Calculations on MgNi2Ge [No. 225] with r²SCAN yield a formation energy per atom of -0.25 eV/atom.

Calculations on TiFeCoAl [F-43m] with r²SCAN yield a compression modulus of 207 GPa.

With r²SCAN, we obtain for KH2PO4 [No. 43] a hole self-trapping energy of 1.74 eV and a self-trapped hole (STH) level above Ev of 3.71 eV.

With r2SCAN+rVV10, we obtain for CdInAsTe [No. 160] a formation energy per atom of -0.40 eV/atom.

With r²SCAN, we obtain for Ni3Sn2Sb [No. 71] a modulus of elasticity in shear of 59 GPa and a Young's modulus E of 154 GPa.

With r²SCAN, we obtain for the (110) surface of Li11Ti5O16 [P-1] (on: anion) a H adsorption energy at an anion site of -2.79 eV.

Calculations on La2Ni2Ga [No. 71] with r²SCAN yield a density of 7.55 g cm⁻³, an energy relative to competing phases of 24 meV atom⁻¹, a cohesion energy of 4.45 eV/atom and an electronic density of states at the Fermi level N(EF) of 0.70 per eV per atom.

With HSE, we obtain for Ba2Ca2MgSi2N6 [C2/c] a computed smallest direct band-gap energy Eg,dir of 3.48 eV and a computed band gap in the presence of spin-orbit coupling of 3.25 eV.

With r²SCAN, we obtain for interstitial O in Zr2Ga [P63/mmc] a single-atom oxygen binding energy in the host of 4.03 eV, a V(host + one O atom) − V(host) of 8.5 Å3 and a total magnetic moment of the cell with one extra O atom relative to the pristine cell of 0.00 μB.

Calculations on LuNiGa4 [No. 63] with r²SCAN yield a compression modulus of 103 GPa.

Calculations on Mg7MnGa8Al8O32 [No. 5] with r²SCAN yield a compression modulus of 205 GPa.

With GGA-PBEsol, we obtain for Hf3TaMo4C8 [No. 194] (compare: mixture) a volume V from the PBE functional revised for solids (PBEsol) of 10.84 Å³/atom and an E_f (PBEsol) of -0.555 eV/atom.

Calculations on alpha-NbO2 [No. 88] with HSE yield a computed smallest direct band-gap energy Eg,dir of 1.64 eV.

With r²SCAN, we obtain for the BaMg2O3 (001) surface [No. 71] a specific surface energy of 0.93 J/m2.

With r2SCAN+rVV10, we obtain for RbY2ThO2N2 [No. 166] a density of 7.02 g cm⁻³, a cohesion energy of 6.32 eV/atom and an electronic density of states at the Fermi level N(EF) of 0.186 per eV per atom.

Calculations on BiAsO4 [No. 11] with a calculation of effective masses (r2SCAN on HSE06's structure, without spin-orbit coupling) yield a conduction-band density of states effective mass of 3.38 m0, a m*_DOS,h of 2.14 m0, a mean hole effective mass mh* of 1.08 m0, a minimum interband spacing to the next-higher band over near-edge electron states of 0.00 eV, a minimum directional electron effective mass of 0.66 m0 and a maximum directional electron effective mass of 1.45 m0.